Computed values

We ran BEEF-vdW on neutral H$_\text{i}$ in B$_2$MoNi (#11) (32-atom cell, from the pure elements) (remark: doubtful: it includes the strain energy of another functional's geometry) and found that its energy of formation is 1.4 eV.

We ran r2SCAN on Fe$_\text{Al}$ in gamma′-AlNi$_3$ (25% Fe) and found that its density of states N(E) averaged over approximately E$_F$ ± 0.4 eV is 0.571 states/eV per atom, its spin polarization near the Fermi level is -53.11 %, its total spin magnetic moment of the cell is 7.909 Bohr magnetons and its highest spin moment of any atom is 3.196 Bohr magnetons.

When Pt$_2$RbS$_3$ (#166) is calculated with PET-OMat-S+D3(BJ) (machine-learned potential), the G$_{VRH}$ is 18.09 GPa, the Young's modulus (Voigt–Reuss–Hill average) is 46.49 GPa, the C$_{11}$ is 90.15 GPa, the C$_{12}$ is 30.36 GPa, the C$_{13}$ is 18.30 GPa and the C$_{33}$ is 40.11 GPa.

When AlCoCuIr (#216) is calculated with vdW-DF, the magnetic moment is 0.3 μB per atom.

When the (11$\bar{2}$0) facet of AgTe$_6$Ti$_3$ (#148) (6.6 Å film) is calculated with PBEsol, the surface energy γ is 0.5 J/m².

When the (110) facet of ordered Ba$_{0.5}$Ca$_{0.5}$Au (#225) (8.0 Å film) is calculated with r2SCAN, the average nearest-neighbor distance is 3.184 Å, the height difference between the highest and lowest nuclei in the film is 5.847 Å and the min. internuclear distance is 3.113 Å.

We ran HSE06 on the (10$\bar{1}$0) facet of AsRhZr (#189) (5.7 Å film) (remark: doubtful: it includes the strain energy of another functional's geometry) and found that its surface energy γ is 2.1 J/m².

We ran PET-OMat-S (machine-learned potential) on GeS$_4$Sr$_2$ (#70) and found that its bulk elastic modulus is 36 GPa.